compound  system  theory  remark  result
amorphous In-Ga-O with In:Ga = 2:1  O atom (bonded to 2 In and 2 Ga; 3.50 Å from the defect) at interstitial H (charge -1; as a hydroxyl; nearest metals Ga at 2.5 Å, In at 2.7 Å, In at 2.8 Å, In at 3.0 Å and In at 3.1 Å)  DFT (r2SCAN)  such values missed their lab check; a learned potential made the glass; it may ionize in a larger cell; metals trap two of the electrons, and in HSE06 such forms are almost never as stable as charge +1; includes a lasting rearrangement of the glass  C_Q (e²qQ/h) of ¹⁷O -2.24 MHz; EFG tensor asymmetry 0.81
amorphous In-Ga-Zn oxide (In:Ga:Zn = 3:1:2)  O atom (bonded to 2 In, 1 Ga and 1 Zn; 3.21 Å from the defect) at interstitial H (charge -1; as a hydroxyl; nearest metals Zn at 2.6 Å, In at 2.8 Å, Ga at 2.8 Å, In at 2.8 Å and Zn at 2.9 Å)  DFT (r2SCAN)  such values missed their lab check; a learned potential made the glass; it may ionize in a larger cell; metals trap two of the electrons, and in HSE06 such forms are almost never as stable as charge +1  C_Q (e²qQ/h) of ¹⁷O 3.64 MHz; EFG tensor asymmetry 0.36
non-crystalline In–Ga–Zn oxide with [In]:[Ga]:[Zn] = 10:1:1  O atom (bonded to 2 In and 1 Ga; 2.66 Å from the defect) at an O vacancy (charge +2; the missing O was bonded to 2 In and 1 Ga; nearest metals Ga at 2.1 Å, In at 2.4 Å, In at 2.4 Å, Zn at 2.9 Å and In at 3.5 Å)  HSE06 on r²SCAN geometries  such values missed their lab check; a learned potential made the glass  C_Q (e²qQ/h) of ¹⁷O 4.96 MHz
amorphous In-Zn-O with In:Zn = 1:1  O atom (bonded to 2 In and 2 Zn at 2.00 to 2.29 Å), defect-free, melt-quenched sample 6  DFT (r2SCAN)  such values missed their lab check; a learned potential made the glass  C_Q (e²qQ/h) of ¹⁷O -2.88 MHz; EFG tensor asymmetry 0.62
am-InGaZnO4  O atom (bonded to 2 In and 1 Ga; 3.26 Å from the defect) at an O vacancy holding one H (charge -1; as H on metal; the missing O was bonded to 1 In, 1 Ga and 1 Zn; nearest metals Ga at 1.7 Å, Zn at 1.7 Å, In at 2.4 Å, Ga at 2.6 Å and In at 2.9 Å)  HSE06 on r²SCAN geometries  such values missed their lab check; a learned potential made the glass; it may ionize in a larger cell; metals trap two of the electrons, and in HSE06 such forms are almost never as stable as charge +1  C_Q (e²qQ/h) of ¹⁷O 5.69 MHz
amorphous In-Ga-Zn oxide (In:Ga:Zn = 1:3:6)  O atom (bonded to 2 Ga and 2 Zn at 1.88 to 2.28 Å), defect-free, quenched sample 6  DFT (r2SCAN)  such values missed their lab check; a learned potential made the glass  C_Q (e²qQ/h) of ¹⁷O -2.68 MHz; EFG tensor asymmetry 0.54
amorphous Ga-Zn oxide (Ga:Zn = 1:2)  O atom (neighbours Zn at 1.94 Å (which has 4 O), Ga at 1.95 Å (4 O), Zn at 1.99 Å (4 O), Zn at 2.06 Å (5 O); 3.65 Å from the defect) at interstitial H (charge -1; as H on metal; nearest metals Zn at 1.7 Å, Ga at 1.7 Å, Ga at 2.7 Å, Zn at 2.8 Å and Zn at 3.1 Å)  LAK on r²SCAN geometries  such values missed their lab check; a learned potential made the glass; usually not the lowest form at this charge  C_Q (e²qQ/h) of ¹⁷O 2.11 MHz; EFG tensor asymmetry 0.57
amorphous In-Ga-Zn oxide (In:Ga:Zn = 3:1:1)  O atom (bonded to 2 In and 2 Zn at 1.99 to 2.14 Å), defect-free, quenched sample 7  DFT (r2SCAN)  such values missed their lab check; a learned potential made the glass; the sign means little, as η is near 1  C_Q (e²qQ/h) of ¹⁷O 2.47 MHz; EFG tensor asymmetry 0.91
amorphous In-Ga-Zn oxide (In:Ga:Zn = 4:1:1)  O atom (bonded to 3 In and 1 Zn; 2.77 Å from the defect) at an O vacancy holding one H (charge +1; as H on metal; the missing O was bonded to 2 In, 1 Ga and 1 Zn; nearest metals Ga at 1.6 Å, Zn at 2.1 Å, In at 2.4 Å, In at 2.5 Å and Ga at 3.2 Å)  DFT (r2SCAN)  such values missed their lab check; a learned potential made the glass  C_Q (e²qQ/h) of ¹⁷O 3.76 MHz; EFG tensor asymmetry 0.77
non-crystalline In–Ga–Zn oxide with [In]:[Ga]:[Zn] = 1:4:1  O atom (of a hydroxyl; neighbours Ga at 1.85 Å (which has 4 O), Ga at 1.87 Å (5 O); H at 1.062 Å; 1.06 Å from the defect) at interstitial H (charge -1; as a hydroxyl; nearest metals Ga at 2.3 Å, Ga at 2.5 Å, Ga at 2.5 Å, Ga at 2.9 Å and In at 3.3 Å)  LAK on r²SCAN geometries  such values missed their lab check; a learned potential made the glass; metals trap two of the electrons, and in HSE06 such forms are almost never as stable as charge +1; includes a lasting rearrangement of the glass  C_Q (e²qQ/h) of ¹⁷O 5.03 MHz; EFG tensor asymmetry 0.23
amorphous In-Ga-O with In:Ga = 1:5  O atom (bonded to 1 In and 2 Ga; 3.36 Å from the defect) at interstitial H (charge -1; as a hydroxyl; nearest metals Ga at 2.5 Å, Ga at 2.5 Å, Ga at 2.6 Å, Ga at 2.6 Å and Ga at 2.9 Å)  LAK on r²SCAN geometries  such values missed their lab check; a learned potential made the glass; metals trap two of the electrons, and in HSE06 such forms are almost never as stable as charge +1; includes a lasting rearrangement of the glass  C_Q (e²qQ/h) of ¹⁷O 4.62 MHz
am-Ga2O3  O atom (bonded to 3 Ga at 1.88 to 1.94 Å) (the higher in coupling of 2 such), defect-free, melt-quenched sample 7  HSE06 on r²SCAN geometries  such values missed their lab check; a learned potential made the glass  C_Q (e²qQ/h) of ¹⁷O 6.96 MHz
amorphous In-Zn-O with In:Zn = 5:1  O atom (bonded to 4 In; 3.36 Å from the defect) at interstitial H (charge -1; as a hydroxyl; nearest metals In at 2.5 Å, In at 2.5 Å, In at 2.6 Å, In at 2.9 Å and In at 2.9 Å)  HSE06 on r²SCAN geometries  such values missed their lab check; a learned potential made the glass; the structure isn't a minimum in HSE06; it may ionize in a larger cell; metals trap two of the electrons, and in HSE06 such forms are almost never as stable as charge +1; includes a lasting rearrangement of the glass  C_Q (e²qQ/h) of ¹⁷O 2.73 MHz
amorphous Ga-Zn-O with Ga:Zn = 5:1  O atom (bonded to 2 Ga and 1 Zn; 2.87 Å from the defect) at an O vacancy holding one H (charge -1; as H on metal; the missing O was bonded to 3 Ga; nearest metals Ga at 1.6 Å, Ga at 1.7 Å, Ga at 2.2 Å, Ga at 3.2 Å and Ga at 3.3 Å)  DFT (r2SCAN)  such values missed their lab check; a learned potential made the glass; metals trap two of the electrons  C_Q (e²qQ/h) of ¹⁷O 5.82 MHz; EFG tensor asymmetry 0.45
amorphous In-Zn-O with In:Zn = 1:2  O atom (bonded to 1 In and 2 Zn; 3.01 Å from the defect) at an O vacancy (charge 0; the missing O was bonded to 2 In and 2 Zn; nearest metals In at 1.7 Å, Zn at 2.1 Å, Zn at 2.4 Å, In at 2.6 Å and Zn at 3.2 Å)  LAK on r²SCAN geometries  such values missed their lab check; a learned potential made the glass; it may ionize in a larger cell  C_Q (e²qQ/h) of ¹⁷O 4.49 MHz
non-crystalline In–Ga–Zn oxide with [In]:[Ga]:[Zn] = 1:2:1  O atom (bonded to 1 In and 2 Zn at 1.87 to 1.99 Å), defect-free, melt-quenched sample 8  DFT (r2SCAN)  such values missed their lab check; a learned potential made the glass  C_Q (e²qQ/h) of ¹⁷O 5.72 MHz; EFG tensor asymmetry 0.52